DFT results

According to perturbation theory (r²SCAN), Y$_{2}$Bi$_{4}$O$_{8}$Te [P4/mmm, no. 123] (temperature: 900, bands: hse06, carriers: electrons, doping: 19) has an ε$_{∞}$ (AMSET input) of 6.3. At the Boltzmann transport at a constant relaxation time (r²SCAN's bands fitted to HSE06's, with spin-orbit coupling) level, Zr$_{2}$FeNiSb$_{2}$ [I$\bar{4}$2d, no. 122] (temperature: 600, bands: hse06, doping: 21) shows a S (p-type, 10²¹ cm⁻³, 600 K, constant τ) of 186 μV K⁻¹, a conductivity effective mass m*$_{c}$ at 600 K for a hole concentration of 10²¹ cm⁻³ of 1.73 mₑ, a p-type Fermi surface complexity factor N$_{v}$*K* (10²¹ cm⁻³, 600 K) of 3.8, a p-type PF_max (600 K, τ = 10 fs) of 56.3 μW/(cm K²), a doping-optimized p-type power factor along the most favorable axis at 600 K for a 10 fs scattering time of 81.5 μW/(cm K²) and a p-type PF_best/PF_worst at 600 K and the optimal doping for the best axis of 13.6. According to r²SCAN+rVV10, MgIn4 [P-3m1] has a net magnetization of 0.00 Bohr magnetons per atom. According to HSE06 hybrid DFT, Na12Si3N8 [C2] has a computed band gap of 1.54 eV. At the r2SCAN meta-GGA level, Gd$_{3}$O$_{3}$N [R3m, no. 160] shows a D$_{calc}$ of 8.62 g/cm3, a ΔE vs. competing phases of 54 meV atom⁻¹ and an E$_{coh}$ per atom of 6.74 eV/atom. According to r²SCAN+rVV10, the (210) face of BeS [P4$_{2}$/mnm, no. 136] has a surface energy per unit area of 0.72 J m⁻². At the Boltzmann equation in r²SCAN+U level, CdMn$_{3}$In$_{8}$O$_{16}$ [P$\bar{4}$m2, no. 115] (temperature: 300, grain: 50) shows an average phonon linewidth-to-frequency ratio at 300 K from the Boltzmann transport equation with r2SCAN+U of 1.46 % and a proportion of κ$_{lat}$ due to intermode phonon tunnelling at 300 K (Boltzmann transport, r²SCAN+U) of 3.12 %. According to TASK, InGaAl₅Sb₅As₂ [P1] has a computed TASK lowest direct band gap minus fundamental band gap of 0.24 eV. According to r2SCAN meta-GGA, the (20$\bar{2}$1) face of Re$_{2}$B [P6$_{3}$/mmc, no. 194] has a WF of 4.95 eV. According to a thermal average over PBEsol's bands (fitted to HSE06's), 2H-SnS$_{2}$ [P$\bar{3}$m1, no. 164] (carriers: holes) has a hole conductivity effective mass (HSE06 bands) of 1.053 mₑ. According to r²SCAN+rVV10 with the gap of G₀W₀@r²SCAN, with independent particles, Sb$_{4}$O$_{4}$BrF$_{3}$ [Pc, no. 7] (gap: G0W0, wavelength: 193, period: 100, width: 30, height: 150) has a n (film, λ = 193 nm) of 2.52 and a thin-film extinction coefficient (k) at λ = 193 nm of 1.06. At the r²SCAN with the gap of HSE06, with independent particles level, Y$_{6}$IrO$_{12}$ [R$\bar{3}$, no. 148] shows a thin-film extinction coefficient (k) at λ = 193 nm of 0.26 and a n (film, λ = 193 nm) of 2.45. At the r²SCAN+rVV10 level, the (010) face of BaPt$_{3}$Zn$_{2}$ [Cmmm, no. 65] shows a surface energy per unit area of 1.29 J m⁻². At the r²SCAN with the coupling to phonons level, Tm4PtAl [F-43m] shows an electronic specific heat coefficient γ calculated with r2SCAN of 21.35 mJ/(mol K²). At the r²SCAN+D4 level, Bi$_{4}$As$_{4}$O$_{11}$S [Pc, no. 7] shows a B$_{0}$ of 34 GPa. According to r2SCAN meta-GGA, MnCoB$_{2}$ [Pmn2$_{1}$, no. 31] has a shear modulus of 161 GPa and an elastic modulus of 400 GPa. According to r²SCAN+rVV10, ScTa2S6 [C2/m] has a shear modulus of 29 GPa and an elastic modulus of 71 GPa. At the Boltzmann equation in the hybrid HSE06 level, Cu$_{5}$ZnO$_{8}$ [I$\bar{4}$m2, no. 119] shows a ratio of coherences' conductivity κ$_{C}$ to total lattice thermal conductivity at 300 K (Boltzmann equation, HSE06) of 3.97 % and a mean fractional phonon linewidth ⟨Γ/ω⟩ at T = 300 K from HSE06 of 1.5 %. Experiment gives Cu3Sn (ε) a formation enthalpy of -31 kJ/mol (298 K). At the r²SCAN+rVV10 level, Cu$_{3}$Sn [P6$_{3}$/mmc, no. 194] shows a heat of formation of 0.01 eV/atom. At the r2SCAN meta-GGA level, the (101) face of TlBa$_{2}$NbO$_{6}$ [I4/m, no. 87] (remark: may be polar) shows a surface energy per unit area of 1.19 J m⁻². According to r2SCAN meta-GGA, CsAu$_{2}$Zn [R$\bar{3}$m, no. 166] has a D$_{calc}$ of 8.30 g/cm3, a ΔE vs. competing phases of 51 meV atom⁻¹, an E$_{coh}$ per atom of 2.53 eV/atom and a DOS(E$_{F}$) of 0.27 per eV per atom. According to r2SCAN meta-GGA, VSbO$_{5}$ [P2$_{1}$/c, no. 14] has an average volume per atom of 10.9 Å^3/atom. According to r2SCAN meta-GGA, YCu$_{2}$Si$_{2}$ [I4/mmm, no. 139] has a B$_{0}$ of 125 GPa. According to HSE06 hybrid DFT, SrLaVO$_{5}$ [P2$_{1}$/c, no. 14] has an absolute Raman efficiency of the dominant line above 50 cm⁻¹ at the HSE06 level of 83.4 10⁻⁹ per cm and steradian, a HSE06 Raman efficiency summed over all non-longitudinal modes above 50 cm⁻¹ of 599.4 10⁻⁹ per cm and steradian, a fraction of the total integrated Raman intensity in the strongest peak (HSE06) of 14 % and a maximum phonon frequency ω$_{max}$ at Γ (HSE06, no NAC) of 958 cm⁻¹. According to r2SCAN meta-GGA, ScTiB4 [P6/mmm] has a D$_{calc}$ of 4.07 g/cm3, a ΔE vs. competing phases of 2 meV atom⁻¹, an E$_{coh}$ per atom of 6.57 eV/atom and a DOS(E$_{F}$) of 0.24 per eV per atom. According to r2SCAN meta-GGA, stannite CuZn$_{2}$GaS$_{4}$ has a κ$_{lat}$ along the a axis at 300 K from the phonon Boltzmann equation in r2SCAN of 15.76 W/mK, a κ$_{L}$ along b at 300 K (r2SCAN, phonon BTE) of 15.76 W/mK, a c-axis phonon thermal conductivity κ$_{ph}$ at T = 300 K (Boltzmann transport equation, r²SCAN meta-GGA) of 16.61 W/mK, a cutoff MFP giving half of the total lattice thermal conductivity at 300 K by the BTE with the r2SCAN meta-GGA of 303.9 nm, an isotopically pure average lattice thermal conductivity at 300 K (r2SCAN, BTE) of 16.28 W/mK and a fractional four-phonon contribution to the inverse lifetime of heat-carrying phonons at 300 K from Boltzmann transport theory at the r2SCAN level of 14.9 %. According to r²SCAN+rVV10, LuAgZn$_{2}$Te$_{4}$ [R3m, no. 160] has an average volume per atom of 29.2 Å^3/atom. According to r2SCAN meta-GGA, Ra3GaN3 [P63/m] has a heat of formation of -0.52 eV/atom. According to r2SCAN meta-GGA, Nd$_{2}$BiO [P4/nmm, no. 129] has an electrical resistivity of a square nanowire 8 nm wide at 300 K (r2SCAN) of 44.6 μΩ·cm. At the r2SCAN meta-GGA level, CaTi$_{2}$SnO$_{6}$ [Cmc2$_{1}$, no. 36] shows a computed minimum direct band gap of 1.99 eV. At the r²SCAN+rVV10 level, InZn₂PSe₂ [R3m] shows a net magnetization of 0.00 Bohr magnetons per atom. At the DFT (PBEsol) level, TiTaB$_{2}$ [Pmc2$_{1}$, no. 26] shows a D$_{calc}$ of 9.69 g/cm3, a ΔE vs. competing phases of -14 meV atom⁻¹ and a DOS(E$_{F}$) of 0.33 per eV per atom.